Simulation summary

Compound  Space group  Case  Method  Remark  Result
amorphous In-Ga-Zn oxide (In:Ga:Zn = 10:1:1)  -  O atom (neighbours In at 2.09 Å (which has 5 O), In at 2.13 Å (4 O), Zn at 2.17 Å (4 O), In at 2.39 Å (5 O); 1.39 Å from the defect) at an O vacancy (charge +2; the missing O was bonded to 4 In; nearest metals In at 2.1 Å, In at 2.4 Å, In at 2.6 Å, In at 2.6 Å and Zn at 3.4 Å)  LAK on r2SCAN geometries  such values missed their lab check; a learned potential made the glass  nuclear quadrupole coupling constant C_Q of ¹⁷O 2.18 MHz; quadrupolar asymmetry 0.55
amorphous InGaZnO4 (cooled at 270 K/ps)  -  In atom (bonded to 5 O; 3.87 Å from the defect) at an O vacancy holding two H (charge 0; as two H on metals; the missing O was bonded to 2 In, 1 Ga and 1 Zn; nearest metals Ga at 1.8 Å, In at 2.2 Å, In at 2.3 Å, Zn at 2.3 Å and In at 3.6 Å)  LAK on r2SCAN geometries  such values missed their lab check, which had only other elements; a learned potential made the glass  C_Q (e²qQ/h) of ¹¹⁵In -239 MHz
bare Al(111) surface  -  surface Al atom (bonded to 8 Al, and to O of the adsorbate; 0.3 Å above the adsorbate-free surface's top heavy atom; one of 2 alike) beside intact adsorbed acetic acid, θ = 0.91 nm⁻²  r2SCAN on r2SCAN+rVV10 geometries  -  Al Bader charge (ground state) 0.78 e; atoms-in-molecules (AIM) charge on Al with the core vacancy present and its charge counted -0.46 e; CLS_max − CLS_min for Al 2p3/2 over like atoms (initial state) 0.30 eV
freestanding (11-20)-oriented α-Ga2O3 (corundum structure, R-3c) film 4 cation layers thick  -  indices defined for lattice constants 5.0, 5.0, 13.4 Å, nothing adsorbed  one-shot HSE06 on r2SCAN+rVV10 orbitals and geometries  this method missed its lab check; it may have no barrier to the lower form; only metastable; the k-mesh can miss a band edge  depth of the bulk valence band maximum below the higher of the two surface vacuum levels 9.42 eV; ionisation energy from the bulk band edge (face with the lower vacuum level) 9.13 eV
cyclo[CH(SiCl2)CHCHCHCH] adsorbed on Sc/Si-terminated ScSi(010) (axes c < a < b)  -  -  optB88-vdW//rev-vdW-DF2  the same calculation in rev-vdW-DF2 missed its lab check; the program warned about an electronic state  ΔE_form (ref. HCl(g), SiH4(g), CH4(g), H2(g)) 1.54 eV
PtAl  P2_13, cubic  isolated 2.19 nm thick (100) slab, 18-atomic-layer slab, Al/Pt termination on both sides, each cleaved 0.92 Å above the next Al/Pt layer, in-plane current along the more conductive <100> direction at 300 K  RPBE on rescaled r2SCAN geometries  not checked against measurements  ballistic conductance per unit width 5.89 G₀/nm; ballistic conductance per unit area 0.205 ×10¹⁵ S/m²; (G_bal/A)/(G_bal/A)_bulk 0.885; fraction of bulk conductivity at the same constant scattering time 0.931
dimolybdenum carbide  Pbcn, orthorhombic  aluminum in an interstitial position  RPBE on r2SCAN geometries  not checked against measurements  E_sol(Al) vs. bulk Al 4.45 eV
gaseous WOCl3  -  name: trichlorooxotungsten  ωB97X-D3(BJ)  -  distance between the tungsten and oxygen atoms 1.672 angstrom; minimum center–ligand bond length r(W–Cl) 2.254 angstrom; center-to-ligand d_max(W–Cl) 2.259 angstrom; smallest Cl–W–Cl bond angle 97 deg; widest angle at tungsten between two W–Cl bonds 112 deg; narrowest Cl–W–O angle 108 deg